Calculated properties

[r2SCAN ΔSCF on HSE06 geometries] amorphous InGaZnO4 with an amorphous SiO2 overlayer (model #2), O atom (bonded to 1 H at 0.97 Å, 1 Ga at 1.99 Å, 1 Zn at 2.17 Å and 1 In at 2.20 Å; bonded to the added H; 3.2 Å into the amorphous InGaZnO4 from the interface) at Cu on Ga's site with added H (charge 0; spin moment 1 μB; 3.6 Å into the amorphous InGaZnO4 from the interface) in a stack (remark: atoms' shifts narrowly missed their lab check; one small model of the interface; the mean of any spin-split line; a lower structure may be missing): O 1s XPS peak shift toward higher binding energy from the average position inside the amorphous InGaZnO4 before the defect is introduced = 1.80 eV
[HSE06 ΔSCF on r2SCAN geometries] amorphous indium-gallium oxide (2:1 In:Ga), O atom (of those within 4 Å) whose 1s level changes most at an O vacancy holding one H (charge +1) (remark: not checked against measurements; a learned potential made the glass; without the cell's charged background, about 0.2 eV higher per unit of positive charge; some sites aren't minima in HSE06; some sites include a lasting rearrangement of the glass): O 1s core-level shift (CLS) averaged over the 3 sites with 4 In as bonded neighbours and referenced to the mean O binding energy in the defect-free film = 0.30 eV
[r2SCAN ΔSCF] m-HfO2, Hf-site Os (OsHf), charge -2, atom: O with 3 Hf at 2.12 to 2.23 Å and 1 Os at 2.33 Å, 2.3 Å from the defect (remark: such values missed their lab check): ΔE_B(O 1s) relative to the same site in the perfect lattice = -0.87 eV, ΔE_B(O 1s) relative to the perfect-crystal O site average = -0.62 eV, initial-state term of ΔE_B(O 1s) (defective minus perfect crystal, same site) = -0.62 eV, ΔE_B(O 1s) due to final-state effects (vs. the same site in the pristine host) = -0.25 eV
[r2SCAN ΔSCF on HSE06 geometries] SiO2 on strained Si0.75Ge0.25(110) lattice-matched in plane to Si, O atom (bonded to 2 Si at 1.62 Å with an angle of 132°; 3.3 Å from the defect's centre; 2.4 Å into the amorphous SiO2 from the interface) at a Si dangling bond (backed by three Si, a centre of the Pb family) with added F (charge 0; 0.1 Å into the Si0.75Ge0.25 from the interface) in a stack (remark: atoms' shifts narrowly missed their lab check; one small model of the interface): O 1s XPS peak shift toward higher binding energy from the average position inside the amorphous SiO2 before the defect is introduced = -0.37 eV